ordered Hf<sub>0.5</sub>Zr<sub>0.5</sub>O<sub>2</sub> in Pc, interstitial H atom, M<sub>tot</sub> = 1 μ_B at q = 0, M<sub>tot</sub> = 0 μ_B at q = -1 by HSE06 (remark: one charge is never the lowest (negative U)) -> mass-weighted displacement ΔQ between charge states 0 and -1 5.58 amu^½ Å, largest shift in atomic position between the relaxed 0 and -1 charge states 0.67 angstrom
gaseous NbF3, name: niobium trifluoride by binary-encounter-Bethe (BEB) theory on Hartree-Fock orbitals with an ωB97M-V threshold (remark: not checked against measurements; Hartree-Fock's electronic state may differ from DFT's; a ground state's spin is unsure) -> σ<sub>ion</sub> (total, electron impact, 10 eV) 0.0993 Å², σ<sub>ion</sub> (total, electron impact, 12 eV) 0.304 Å², σ<sub>ion</sub> (total, electron impact, 15 eV) 0.618 Å², σ<sub>ion</sub> (total, electron impact, 20 eV) 1.41 Å², σ<sub>ion</sub> (total, electron impact, 30 eV) 3.42 Å², σ<sub>ion</sub> (total, electron impact, 50 eV) 5.45 Å²
Al(C<sub>2</sub>H<sub>5</sub>)I adsorbed on the (110) facet of Al<sub>3</sub>Ti with Al as the terminating layer by rev-vdW-DF2 (remark: this method missed its lab check) -> energy of formation from Al(s), CH<sub>4</sub>(g), HI(g) and H<sub>2</sub>(g) -0.99 eV
3-layer stack of BN in Ab Ca Ab stacking, stacking order: bottom → top, anions: uppercase by r2SCAN+rVV10 (remark: not checked against measurements) -> layer-projected weight of the conduction band minimum (CBM) on layer 2 from the bottom 44 %, layer-projected weight of the conduction band minimum (CBM) on layer 3 from the bottom 28 %
Yb-doped wurtzite AlN with Yb on 4.17% of cation sites, zero stress, one Al<sub>46</sub>Yb<sub>2</sub>N<sub>48</sub> special quasirandom structure (SQS) by PBEsol (remark: the same calculation in r2SCAN+rVV10 missed its lab check) -> high-frequency relative permittivity ε<sub>∞</sub> perpendicular to c 4.67, ion-clamped dielectric constant parallel to c 4.89
B-doped wurtzite AlN with B on 16.7% of cation sites, filling adjacent (0001) planes one after another, unstrained Al<sub>40</sub>B<sub>8</sub>N<sub>48</sub> supercell by LDA (remark: the same calculation in r2SCAN+rVV10 missed its lab check) -> high-frequency relative permittivity ε<sub>∞</sub> perpendicular to c 4.61, ion-clamped dielectric constant parallel to c 4.74
rutile TiO<sub>2</sub>, interstitial As atom by r2SCAN with HSE06 band edges (remark: a lower state may be missing; a charge may not be stable; a further charge may be stable) -> highest stable defect charge state 5 e
reaction RhCp(CO)2(g) + AlI3(g) + 1/2 H2(g) → RhAl(s) + CpH(g) + 2 CO(g) + 3/2 I2(g) by RPBE//rev-vdW-DF2 (remark: this method missed its lab check, putting depositions too far uphill) -> reaction energy without zero-point or thermal corrections 2.01 eV, reaction Gibbs energy at 200 °C with all gaseous species at partial pressures of 1 bar 0.73 eV, reaction Gibbs energy at 300 °C with all gaseous species at partial pressures of 1 bar 0.48 eV, reaction Gibbs energy at 400 °C with all gaseous species at partial pressures of 1 bar 0.23 eV
P_Si in TiSi<sub>2</sub>(111) (C54 phase, Si termination, depth 3.1 Å), axis convention a < b < c by RPBE on rescaled rev-vdW-DF2 geometries (remark: the same calculation in rev-vdW-DF2 missed its lab check on pure metals; the clean surface is partly reconstructed) -> reaction energy of P-for-Si substitution by PH<sub>3</sub> gas, with 3/2 H<sub>2</sub>(g) and solid Si as by-products -0.07 eV, E<sub>segr</sub> from a like site at 4.4 Å depth to this site (negative if exothermic) 0.05 eV
SiHMe3 adsorbed on chlorinated monoclinic HfO2(-111), with 2.3 terminal Cl and 6.9 bridging Cl per nm², coverage 0.76 per nm², intact by RPBE-D3//r2SCAN+rVV10 (remark: not checked against measurements) -> E<sub>slab</sub>+ads − E<sub>slab</sub> − E<sub>ads</sub>,free -0.42 eV
amorphous oxide with a metal composition of In:Ga:Zn = 4:2:3, In atom (neighbours O at 2.11, 2.13, 2.20, 2.33 and 2.34 Å; H at 1.81 Å; nearest metal Ga at 2.97 Å; 1.81 Å from the defect) at an O vacancy holding two H (charge 0; as two H on metals; the missing O was bonded to 3 In and 1 Zn; nearest metals Zn at 2.1 Å, In at 2.2 Å, In at 2.3 Å, In at 2.5 Å and Zn at 3.1 Å) by r2SCAN ΔSCF (remark: not checked against measurements; a learned potential made the glass) -> E<sub>B</sub>(In 3d) − ⟨E<sub>B</sub>(In 3d, defect-free film)⟩ -0.09 eV
c-Si, Ge–vacancy pair, N↑ − N↓ equivalent to 1 μB at q = -1 and 0 μB at q = -2, higher-lying local minimum at q = -1 by r²SCAN (remark: one vibration describes it poorly; one charge would lose its carrier to a band; such barriers missed their lab check, and real ones can be far lower) -> classical barrier for electron capture at charge state -1 (configuration-coordinate diagram) 0.12 eV, activation barrier for capture of an electron at charge -1, Marcus model 0.06 eV